DFT results

Lu1 Re2 (space group P63/mmc) (structure optimized with r2SCAN) was studied in r2SCAN+SOC, where its areal ballistic conductance for transport normal to the (0001) plane equals 0.515 ×10¹⁵ S/m², its areal ballistic conductance for transport normal to the (10-10) plane equals 0.477 ×10¹⁵ S/m², its areal ballistic conductance for transport normal to the (11-20) plane equals 0.489 ×10¹⁵ S/m² and its areal ballistic conductance for transport normal to the (10-11) plane equals 0.514 ×10¹⁵ S/m².

the dissociation of RuOBr2 into RuOBr and Br in the gas phase was studied in CCSD(T)//ωB97X-D3(BJ) (remark: not checked against measurements; some of this molecule's thresholds have a large triples correction; a ground state's spin is unsure; spin-contaminated), where its bond cleavage energy at 0 K equals 3.10 eV.

the gas-phase oxidative addition RhCl(CO)2 + N2H4 → Rh(NH2)2Cl(CO)2 was studied in ωB97X-D3(BJ), where its q_Hirshfeld(Rh) in the product equals 0.44 e.

Within PBEsol, an As-for-Si substitution in C54 titanium disilicide (remark: not checked against measurements) is found to have a ΔEf at a hydrostatic volume change ΔV/V0 = -1.5% of 28 meV, a ΔEf at a hydrostatic volume change ΔV/V0 = +1.5% of -27 meV, a strain-induced change in formation energy, (001) biaxial strain of -2% of 74 meV, a strain-induced change in formation energy, (001) biaxial strain of +2% of -79 meV, a strain-induced shift in formation energy, uniaxial stress along [100], ε = -1% of 18 meV and a strain-induced shift in formation energy, uniaxial stress along [100], ε = +1% of -18 meV.

Within optB88-vdW//PBE0-D3(BJ), the gas-phase reaction cod → cyclo[CCCH2CH2CHCHCH2CH2] + H2 (cod: 1,5-cyclooctadiene) (remark: not checked against measurements) is found to have an enthalpy of reaction at 298 K of 185.2 kJ mol⁻¹.

Within rev-vdW-DF2, EtCpH adsorbed on Al-terminated RuAl(100) (EtCpH: 1-ethylcyclopentadiene) is found to have a smallest bond length between C of the adsorbate and Al of the surface of 2.13 Å and a length of the longest C-C bond within the adsorbed species of 1.56 Å.

Within rev-vdW-DF2//r2SCAN+rVV10, the reaction N-H* + Zr(NEtMe)4 → N-Zr(NEtMe)3* + HNEtMe (first ligand exchange) on β-phase Si3N4(0001) with surface group densities of 6.0 nm⁻² (NH2) and 6.0 nm⁻² (NH) (1.50 nm² simulation cell) (remark: r2SCAN+rVV10 missed its lab check on barriers) is found to have an activation energy from the adsorbed state of 0.76 eV, a transition state energy with respect to the isolated reactants of 0.08 eV and an energy barrier of the reverse surface reaction, from adsorbed products of 0.33 eV.

Ga on Hf's site in HfZrO4 (space group Pc) (polar orthorhombic phase, Hf and Zr in alternate (001) planes, charge -2, spin 1/2, about C1 symmetry, nucleus: Zr with 7 O at 2.01 to 2.29 Å, 3.46 Å from the atom with the most spin) was studied in r2SCAN on HSE06 geometries (remark: this charge is never the stable one), where its CQ(⁹¹Zr) equals -23.7 MHz and its net unpaired spin inside the atomic Voronoi polyhedron equals 0.006 electrons.

perovskite BaTiO3 with 1 N for O and 1 F for O in 8 formula units (lowest arrangement found, stress-free, space group Cm, pseudocubic axes a ≤ b ≤ c) was studied in r2SCAN+rVV10 (remark: not checked against measurements; the cell is polar, so this may be a frozen ferroelectric's response; includes local shifts around the defects), where its ionic polarization P_ion (nominal charges) equals 19.4 μC cm⁻².

the complex stacking fault on (1 1 1) with displacement vector 1/6[1 1 -2] in L12 Al3Sc was studied in r2SCAN (remark: not checked against measurements), where its stacking fault energy equals 0.572 J/m².

Within PBE0-D3(BJ)//ωB97X-D3(BJ), the gas-phase dissociative electron attachment e⁻ + nPrCOOH → nPr + HOCO⁻ (parent molecule: butyric acid) (remark: not checked against measurements) is found to have a 0 K thermochemical threshold energy of 2.63 eV.

Within r2SCAN on r2SCAN+rVV10 geometries, an O atom (bonded to C and Si, and to Ga of the surface) of intact adsorbed Si(OEt)4 on clean a-InGaZnO4 slab (at a coverage of 0.86/nm²) (remark: one small patch, and a learned potential made the glass; at best metastable, as a reacted form is lower) is found to have a Bader atomic charge q(O) in the electronic ground state of -1.28 e, a Bader atomic charge q(O) in the core-hole final state, hole charge counted of -0.77 e and a gain in QTAIM electron population of the adsorbate due to the core hole (exaggerates the charge transfer) of 0.22.

Within PBEsol ΔSCF on r2SCAN+rVV10 geometries, an F atom (bonded to Cl, and to Hf of the surface) of intact adsorbed ClF3 on a-HfO2 with OH coverage of 6.7 nm⁻² (at a coverage of 0.84/nm²) (remark: its lab check passed, but had no case like this; one small patch, and a learned potential made the glass; at best metastable, as a reacted form is lower; less sure, as electrons probably drifted into a level that the hole pulls down) is found to have a F 1s core-electron binding energy (CEBE) from the adsorbate-free substrate's vacuum level on a scale anchored to one measured line of 689.08 eV.

Within B2GP-PLYP-D3(BJ)//ωB97X-D3(BJ), the gas-phase dissociation nHexNH2 → CH3CH2CH2CH2CH2 + CH2NH2 (parent molecule: hexylamine) (remark: not checked against measurements) is found to have a bond cleavage energy at 0 K of 3.36 eV.

Within r2SCAN+rVV10, nonpolar layered hexagonal AlN in which the layers are held flat and boron substitutes for 16.7% of all cations while occupying only alternate basal layers (supercell of Al40B8N48, σij = 0 for all components) (remark: not checked against measurements) is found to have an energy relative to the wurtzite-type (B4) structure of 312.4 meV per formula unit.

Within rev-vdW-DF2, B in place of one Ti atom 0.2 Å below the TiN(100) surface (boron relaxes away from the ideal site) (remark: run without spin, though it may be magnetic) is found to have a perpendicular height of boron measured from the outermost atoms of the clean surface of -0.47 Å, a distance of B from the ideal lattice position of 0.83 Å, a distance between B and the closest N atom of 1.49 Å, a partial charge on B from Bader analysis of 2.02 e and a maximal displacement magnitude among host atoms of 0.29 Å.

Within rev-vdW-DF2, CHC adsorbed on Rh(211) (periodic surface cell of 1.07 square nanometres) is found to have a work function Φ at 4.7 nm⁻² of 4.50 eV, an average Bader charge per adsorbate at a coverage of 4.7 nm⁻² of -0.48 e, a work function Φ at 5.6 nm⁻² of 4.41 eV, an average Bader charge per adsorbate at a coverage of 5.6 nm⁻² of -0.48 e, a work function Φ at 6.6 nm⁻² of 4.24 eV and an average Bader charge per adsorbate at a coverage of 6.6 nm⁻² of -0.47 e.

Within r2SCAN+rVV10 on r2SCAN geometries, an extra Ru atom in borophosphosilicate glass with three B and two P to 14 Si (charge +2, Fermi level at mid-gap, mean over cells' lowest sites) (remark: not checked against measurements; the glass is a bond-switching model) is found to have a dissolution energy relative to bulk Ru of 5.24 eV and a solution energy relative to a free Ru atom of -1.43 eV.

The etch step (*Ge)(*Si)(*SiH)SiF + HF(g) → (*Si)(*SiH)SiF2 + *GeH (HF breaking the Si-Ge back bond; Ge in place of one of the site's Si neighbours) on dimer-reconstructed Si(100)-(2×1) surface with each dimer atom capped by one H (in-plane supercell area: 1.18 nm2) was studied in transition-state theory on RPBE//r2SCAN+rVV10 (remark: r2SCAN+rVV10 missed its lab check on barriers), where its log10 r (r in s⁻¹ per free site) from the gas phase at 1 Torr, 25 °C equals -20.8, its log10 r (r in s⁻¹ per free site) from the gas phase at 1 Torr, 250 °C equals -10.6 and its log10 r (r in s⁻¹ per free site) from the gas phase at 1 Torr, 600 °C equals -5.1.

Y-substituted wurtzite AlN (50% cation-site substitution) (fully relaxed, single Al24Y24N48 SQS) was studied in r2SCAN, where its stiffened longitudinal acoustic velocity along c equals 7.11 km/s.

Within ωB97M-V//ωB97X-D3(BJ), the gas-phase dissociative electron attachment e⁻ + SiHF2 → SiHF + F⁻ (remark: not checked against measurements) is found to have a 0 K thermochemical threshold energy of 1.71 eV.

Si3Ge (P-4m2) with a substitutional B concentration of 3.8×10²⁰/cm³ (3.12% of Ge lattice sites) (ordered alloy phase, periodic dopants in the neutral charge state, undoped r2SCAN lattice vectors, spin-orbit effects omitted) was studied in HSE06 on r2SCAN geometries (remark: not checked against measurements), where its number of valence-band holes per acceptor equals 1 and its calculated undoped host band gap equals 0.905 eV.

The reaction [C5H7O2]* + HfCp2Cl2 → Cl* + [C5H7O2]Hf(C5H5)2Cl* (HfCp2Cl2 = dichlorobis(cyclopentadienyl)hafnium) at a full inhibitor layer of acetylacetone (enol) (bound by Hacac → C5H7O2* + ½ H2; 2.7 per nm²) on bare Cu(111) (1.48 nm² cell) was studied in rev-vdW-DF2//r2SCAN+rVV10 (remark: not checked against measurements; a product has no bond to the surface, and might desorb), where its reaction energy before product desorption, relative to the separated reactants equals -1.36 eV.

Within RPBE//rev-vdW-DF2, H adlayer on the Si-terminated TaSi2(10-12) surface (periodic surface cell of 1.53 square nanometres) (remark: not checked against measurements; the surface itself rearranges; at best metastable in rev-vdW-DF2) is found to have an average formation energy per adsorbate at a coverage of 23.6 nm⁻², relative to gas-phase H2 of 0.07 eV.